Crystal, Space group, Case, Method, Remark, Ionization potential [eV]
TiWO5, Cm, "(010) surface, 5.7 Å film", HISS, -, 8.6
(10-10) Cd6Se5Te surface, "P31m, #157", 13.1 Å film, PBEsol, -, 5.7
(11-20) SnSi8C surface, "R3m, #160", 3.8 Å film, HSE06, -, 5.4
CsSnSbBr6, P312, "(11-20) surface, 7.4 Å film", PBEsol, -, 6.3
LaTeO4F, C2/m, "(010) surface, 7.6 Å film", r2SCAN+D3(BJ)-ATM, -, 7.7
Ga2O3, Pbcn, "(010) surface, 7.5 Å film", TM, -, 6.6
W2SeTe3, "Cm, #8", "sheet, 4 layers", r2SCAN+SOC, doubtful, 3.7
(100) α-LiNbWO6 surface, -, 9.4 Å film, HSE06, -, 8.8